First-principles data

- tetragonal Cl5 Cs2 O1 Ta1 [I4mm]: rSCAN electron effective mass 1.90 electron masses
- C10H10F6IN2P [C2/m], -1% biaxial strain in the (100) plane: rVV10 (remark: doubtful) electron effective mass 2.62 electron masses
- karrooite (MgTi$_2$O$_5$), -1.6% (010) biaxial strain: GFN1-xTB (tight binding) (remark: doubtful) electron effective mass 2.20 electron masses
- NbF5 [P4/n], at 4.5 GPa: r²SCAN+D3(BJ) electron effective mass 2.46 electron masses
- Y3LuSc2O9 [P3m1]: r2SCAN electron effective mass 1.59 electron masses
- RaCaScBiO6 [F-43m]: MVS electron effective mass 0.56 electron masses
- Ca3V2O8 [C2/m]: PBEsol electron effective mass 1.92 electron masses
- chalcopyrite AgGaTe$_2$: MS-PBEl electron effective mass 0.05 electron masses